DFT results

Task: estimate the r²SCAN+U result for monoclinic CuCaSrF6 (space group C2/c, no. 15).
Answer: average partial charge on strontium by Bader partitioning 1.75 e, average partial charge on calcium by Bader partitioning 1.67 e, average partial charge on copper by Bader partitioning 1.45 e and average partial charge on fluorine by Bader partitioning -0.81 e

Q: What does r2SCAN give for tetragonal IrNb2Si2 (space group P4/mbm, no. 127)?
A: The average partial charge on niobium by Bader partitioning is 1.09 e, the average partial charge on iridium by Bader partitioning is -2.03 e and the average partial charge on silicon by Bader partitioning is -0.08 e.